{"compound": "ZrSi2N4", "space_group": "Pm", "system": "-2% uniaxial strain along [100]", "method": "GGA-PBE", "energy relative to the unstrained cell [meV/atom]": 1.878, "uniaxial stress, positive in tension [GPa]": -2.329}